Calculated properties

Cs2CuAuI6 [I4/mmm], (100) surface, 4.0 Å film
functional: r2SCAN+D4
calculated band gap: 0.15 eV

PtGeS [No. 29], (100) surface, 5.9 Å thick film
functional: hybrid DFT (HSE06)
remark: doubtful: it includes the strain energy of another functional's geometry
surface energy: 0.59 J/m²

ULa₂O₆ [No. 164], (112̄0) surface, 5.9 Å thick film
functional: MGGAC
electron affinity: 3.94 eV

Na₂CrF₄ [No. 14]
functional: PBEsol+SOC
largest spin moment on one atom: 3.642 μB
largest orbital moment on one atom, in size: 0.016 μB

Hf₃Au₂CuAl₃ [No. 189], (101̄0) surface, 5.8 Å thick film
functional: DFT (LDA)
density of states within about 0.2 eV of the Fermi level: 0.910 states/eV per atom

Cd₃HgZn₃Te₇ [No. 8], Mn_Zn defect (site 2 of 3), site fraction 1/9
functional: DFT-PBEsol
net spin moment of the cell: 5 μB
largest spin moment on one atom: 4.217 μB

ScGeBiTe₄, Sb_Te defect (next to 3 Bi) in a sheet, site fraction 1/16
functional: DFT (r2SCAN)
lattice constant a: 4.248 Å
height between the outermost atoms: 10.89 Å
mean distance from the doped site to its 3 nearest neighbours: 2.965 Å
change in area per atom: -0.963 %

Hf3TiPd2 [P4mm], (110) surface, 4.6 Å film
functional: hybrid DFT (HSE06)
remark: doubtful: it includes the strain energy of another functional's geometry
surface energy: 1.90 J/m²

Ga₂STe₂ [No. 44]
functional: M11
calculated widest gap near the Fermi level: 6.744 eV
calculated gap between filled and empty levels: 6.744 eV

Sr4PbSe5 [I4/m], neutral Pb-on-Sr antisite, 30-atom cell
functional: DFT (LDA)
calculated widest gap near the Fermi level: 2.045 eV
calculated gap between filled and empty levels: 2.045 eV

Co₆GaAl₅ [No. 65]
functional: MACE-MPA-0 (machine-learned potential)
remark: without LO-TO splitting
top optical phonon: 370 cm⁻¹

TaB2 [I41/amd], (100) surface, 7.9 Å film
functional: BEEF-vdW
remark: doubtful: it includes the strain energy of another functional's geometry
surface energy: 2.61 J/m²

Pt₅Au [No. 123], Ni_Pt defect (site 3 of 3), site fraction 1/20
functional: MS0
remark: doubtful: it includes the strain energy of another functional's geometry
substitution energy: -0.60 eV

ordered PbS₀.₅Se₀.₅ [No. 8], As_S defect (site 3 of 3), As doping level: 16.7%
functional: DFT (LDA)
calculated gap between filled and empty levels: 0.000 eV

Fe3PtNi2, (110) film, about 7 Å thick (on the ordered crystal's own axes), with Mn for the outermost Fe
functional: DFT (r2SCAN)
density of states within about 0.2 eV of the Fermi level: 0.663 states/eV per atom
spin polarisation near the Fermi level: -49.27 %
largest spin moment on one atom: 4.169 μB

NiZnAs [No. 216], neutral V_As defect, 24 atoms per supercell, pure elements as reference
functional: DFT-PBEsol
defect formation energy: 2.61 eV